r2SCAN+rVV10 run on bare Ru(0001), reaction Ru(EtCp)2 → C14H17Ru* + H* (by C-H scission; Ru(EtCp)2 = bis(ethylcyclopentadienyl)ruthenium) at a full inhibitor layer of 3-hexyne (bound by hexyne → C6H9* + ½ H2; 3.2 per nm²), less one molecule per cell,, 1.57 nm² cell finished: net Bader charge of the reacting Ru atom at the TS = 0.12 e, net Bader charge of the reacting C atom at the TS = -0.17 e, net Bader charge of the reacting H atom at the TS = -0.04 e